Computed values

[r²SCAN+rVV10//rev-vdW-DF2] CH on the (111) surface of rhodium precovered with 6.0 CO species per nm², simulation cell of 1.01 nm² in the surface plane (remark: the same calculation in rev-vdW-DF2 missed its lab check on clean surfaces; the slab's lower magnetic state isn't used): formation energy referenced to gas-phase CH4 and H2 = 0.69 eV, ΔE_ads relative to the clean surface (positive = weaker adsorption) = 0.09 eV
[r²SCAN+rVV10//rev-vdW-DF2] CCHCHCC on Ru(10-11) (remark: the same calculation in rev-vdW-DF2 missed its lab check): formation energy referenced to gas-phase CH4 and H2 = 5.04 eV
[DFT-HSE06] oxygen vacancy in amorphous indium–gallium–zinc oxide (In:Ga:Zn atomic ratio 1:1:4), 3-site average, 1 In + 3 Zn around O, E_F = E_CBM, chemical potential from ½O2 (remark: a learned potential made the glass; not checked against measurements; some of its traps are shallow in r2SCAN, and may ionise in a larger cell): energy of formation for charge state 0 = 3.35 eV
[optB88-vdW//rev-vdW-DF2] atomic H adsorbed on Mo(110) precovered with 10.7 Si per nm², 1.12 nm² cell (remark: the same calculation in rev-vdW-DF2 missed its lab check on clean surfaces): E_form (ref. H2(g)) = -0.46 eV, ΔE_ads relative to the clean surface (positive = weaker adsorption) = 0.21 eV
[DD-PBE0] fluorine interstitial defect in a-Ga-Zn-O, Ga/Zn = 5/1, site of a twofold-coordinated fluoride anion at charge -1, F–Ga distances of 1.96 and 2.00 Å, Fermi energy at the conduction band edge, with respect to ½F2 (remark: a learned potential made the glass; not checked against measurements; one site in one model): energy of formation for charge state -1 = -4.19 eV
[rev-vdW-DF2] Hf(HCl)(NH2)Cl3 adsorbed on Hf/N-terminated HfN(100) (remark: this method missed its lab check; the program warned about an electronic state; some starts fell apart, so it may be short-lived): E_f (vs. Hf(s), HCl(g), NH3(g), H2(g)) = -9.54 eV
[optB88-vdW//rev-vdW-DF2] CH2N adsorbed on Si-terminated tetragonal WSi2(112) (remark: the same calculation in rev-vdW-DF2 missed its lab check): formation energy relative to CH4(g), NH3(g) and H2(g) = 0.76 eV
[r²SCAN+rVV10//rev-vdW-DF2] NH2 on a NiSi(010) surface terminated by both Ni and Si atoms (indexed with b < a < c) (remark: the same calculation in rev-vdW-DF2 missed its lab check): formation energy referenced to gas-phase NH3 and H2 = -1.10 eV
[DFT-r2SCAN] oxygen interstitial (O_i) in a-In-Ga-Zn-O with In:Ga:Zn = 3:1:2, site relaxing to a peroxide at q = 0, first O: d(O–Zn) = 2.16 Å, d(O–In) = 2.21, 2.40 Å, second O: d(O–In) = 2.12, 2.25 Å, E_F = E_CBM, μ_O = ½E(O2) (remark: a learned potential made the glass; not checked against measurements, and a related check on crystals missed; a single hole may be bound too weakly; one site in one model; includes a lasting rearrangement of the glass): energy of formation for charge state -1 = -0.30 eV
[r²SCAN+rVV10//rev-vdW-DF2] CFCO on Cu(111) (remark: the same calculation in rev-vdW-DF2 missed its lab check): reaction energy of formation from gaseous H2O, CH4, HF and H2 = 5.27 eV
[DD-PBE0] N on O's site in amorphous InGaZnO4 (cooled at 270 K/ps), at an O site originally bonded to Zn at 1.93 Å, In at 2.06 Å, In at 2.13 Å, Fermi level at the conduction band minimum, against ½N2 and ½O2 (remark: a learned potential made the glass; not checked against measurements, and a related check on crystals missed; one site in one model; includes a lasting rearrangement of the glass): energy of formation for charge state +1 = 6.03 eV
[optB88-vdW//rev-vdW-DF2] Ta((CH3)3CN)(N(CH3)2)2 adsorbed on N-terminated ε-TaN(10-11) (remark: the same calculation in rev-vdW-DF2 missed its lab check): E_f (vs. Ta(s), CH4(g), NH3(g), H2(g)) = 1.20 eV
[r²SCAN+rVV10//rev-vdW-DF2] CHCHCHCCH adsorbed on Si-terminated MnP-type RhSi(011) (axes b < a < c) (remark: the same calculation in rev-vdW-DF2 missed its lab check): formation energy referenced to gas-phase CH4 and H2 = 6.85 eV
[rev-vdW-DF2] CH3CNCH3 adsorbed on the Al/Rh-terminated RhAl(110) surface (remark: this method missed its lab check): formation energy relative to CH4(g), NH3(g) and H2(g) = 2.33 eV
[DD-PBE0] substitutional hydrogen on an oxygen site, H_O, in amorphous indium gallium zinc oxide (In:Ga:Zn = 3:1:1), mean over sites, Fermi level at the conduction band minimum, against ½O2 and ½H2 (remark: a learned potential made the glass; not checked against measurements; some of its traps are shallow in r2SCAN, and may ionise in a larger cell): energy of formation for charge state -1 = 4.43 eV
[HISS] F interstitial in amorphous Ga2O3, site where it relaxes to a fluoride ion in the -1 charge state, d(F–Ga) = 1.97, 2.26, 2.32 Å, E_F = E_C, μ_F = ½E(F2) (remark: a learned potential made the glass; not checked against measurements; one site in one model): energy of formation for charge state -1 = -4.00 eV